{"formula": "gas-phase dissociative ionization e⁻ + TeMe(SMe) → TeMe + SMe⁺ + 2 e⁻", "xc": "CCSD(T)//ωB97X-D3(BJ)", "remark": "not checked against measurements", "0 K thermochemical threshold energy [eV]": 11.33}
{"formula": "one Ag atom on free-standing monolayer 1T-HfSe2 with two Se vacancies, one in each face and as close as they can be", "case": "where it lands", "xc": "r2SCAN+rVV10", "Bader charge of Ag [e]": -0.48, "shortest Ag-Hf distance [angstrom]": 2.87}
{"formula": "methylated amorphous SiO2 with 2.8 × 10¹⁴ Si-CH3/cm² and 1.4 × 10¹⁴ OH/cm² (SiOCH model)", "case": "reaction O-H* + Hf(OiPr)4 → O-Hf(OiPr)3* + iPrOH (Hf(OiPr)4 = tetraisopropoxohafnium), 1.45 nm² cell", "xc": "r2SCAN+rVV10", "remark": "one patch of a glass that a learned potential made; the slab may have a lower form", "transition-state Bader charge of the reacting H atom [e]": 0.63, "transition-state Bader charge of the reacting Hf atom [e]": 2.67}
{"formula": "ZrCp(NMe2)3 adsorbed on bare rutile SnO2(110)", "case": "coverage 0.78 per nm², intact", "xc": "r2SCAN+rVV10", "remark": "partly dissociated, with a bond stretched by over 18%", "shortest bond from adsorbate N to surface Sn [angstrom]": 2.25, "shortest bond from adsorbate Zr to surface O [angstrom]": 2.13, "largest change in Zr-N bond length on adsorption [angstrom]": 0.473, "largest change in Zr-C bond length on adsorption [angstrom]": 0.090, "largest change in C-N bond length on adsorption [angstrom]": -0.063}